Simulation summary

We ran r2SCAN+rVV10 on monoclinic Bi2AsS2 in No. 12 and found that its E_form is -0.30 eV/atom.

We ran DFT-r2SCAN on trigonal FeCo6Al5 intermetallic in No. 164 and found that its E_form is -0.47 eV/atom.

When rhombohedral BaCeO3 in R-3c is calculated with r2SCAN+rVV10, the E_form is -3.48 eV/atom. Experimentally, BaCeO3 (Pnma) has a formation enthalpy of -1686.5 kJ/mol (298.15 K, calorimetry).

We ran DFT-r2SCAN on tetragonal Ti4TaGe3 (titanium tantalum germanide) in No. 140 and found that its E_form is -0.66 eV/atom.

We ran DFT-r2SCAN on NaHgPO4 in Cmcm and found that its E_form is -1.89 eV/atom.

When orthorhombic CaAu intermetallic in No. 63 is calculated with DFT-r2SCAN, the E_form is -0.85 eV/atom.

We ran DFT-r2SCAN on monoclinic Co4In13 intermetallic in No. 12 and found that its E_form is 0.10 eV/atom.

We ran r2SCAN+rVV10 on Nb2AlC MAX phase and found that its E_form is -0.60 eV/atom.

We ran DFT-r2SCAN on orthorhombic VIr2Al8 intermetallic in No. 71 and found that its E_form is -0.63 eV/atom.

We ran DFT-r2SCAN on rhombohedral Bi2Se3 in R-3m and found that its E_form is -0.43 eV/atom. When Bi2Se3 (R-3m) is measured, the formation enthalpy is -33.9 kcal/mol, or -0.294 eV/atom (298 K, vapour pressure).

When orthorhombic GdUTe6 (gadolinium uranium telluride) in No. 38 is calculated with r2SCAN+rVV10, the E_form is -0.96 eV/atom.

We ran DFT-r2SCAN on delafossite YCuO2 in No. 166 and found that its E_form is -2.60 eV/atom.